LAK on r2SCAN geometries run on low-density non-crystalline InGaZnO4 (mass density 5.53 g/cm³), Zn atom (bonded to 5 O at 1.93 to 2.27 Å), defect-free quenched configuration #8 (remark: such values missed their lab check; a learned potential made the glass) finished: C_Q(⁶⁷Zn) = -15.5 MHz